* PdSn3P4 in Amm2, orthorhombic: PBEsol+DMFT largest lasting moment of a d shell in the paramagnet 0.023 μB, largest instantaneous moment of a d shell 0.751 μB, mass enhancement of the quasiparticles 1.010
* NiIr2Ge2 in P4/mbm, tetragonal, at 5 gigapascals: r2SCAN lattice constant a 7.048 Å, lattice constant c 2.827 Å, density 13.91 g/cm³, mean distance to the nearest neighbour 2.491 Å, mean distance from the Ir site to its 13 nearest neighbours 2.754 Å